Calculated properties

crystal	space group	system	functional	result
half-Heusler TaFeSb(110) surface	-	treated as non-magnetic	r²SCAN	vacuum work function 4.2 eV
Mn(SeO3)2	P2_1/c	-	HSE06	computed E_g 3.4 eV